Calculated properties

r2SCAN gives YMn3Si2 [C2/m] an Y 4d electron count per atom (filled states) of 2.2, a band center ε_4d − E$_{F}$ of occupied Y states of -2.44 eV, a Mn 3d electron count per atom (filled states) of 5.7, a band center ε_3d − E$_{F}$ of occupied Mn states of -2.75 eV, a Si 3p electron count per atom (filled states) of 3.3 and a band center ε_3p − E$_{F}$ of occupied Si states of -3.34 eV.
r2SCAN gives LaCuSi3 [I4mm] a volume-normalized absorption cross section of a small nanosphere in water (400–700 nm) of 11 μm²/μm³ and a volume-normalized absorption cross section of a small nanosphere in water (700–1350 nm) of 3.6 μm²/μm³.
r²SCAN+U gives Np$_{2}$ClF$_{6}$ [Immm, no. 71] a N(E$_{F}$) of 0.57 per eV per atom.
r2SCAN predicts that Zn$_{2}$Au$_{5}$Sr [Immm, no. 71] has a bandgap calculated with spin–orbit coupling (SOC) of 0.00 eV.
r²SCAN+rVV10 predicts that C9H6CoN8O2 [C2] has a net magnetic moment μ of 0.00 μB/atom.
r²SCAN+rVV10 predicts that Bi$_{2}$Na$_{8}$Te [Immm, no. 71] has an energy offset between the first and second valence bands of 0.18 eV.
r2SCAN predicts that V$_{6}$BaK$_{4}$O$_{18}$ [R3c, no. 161] has a volume per atom of 17.2 Å^3/atom.
r2SCAN predicts that MgSi [Cmcm, no. 63] has a volume-normalized absorption cross section of a small nanosphere in water (400–700 nm) of 7.1 μm²/μm³ and a volume-normalized absorption cross section of a small nanosphere in water (700–1350 nm) of 8.2 μm²/μm³.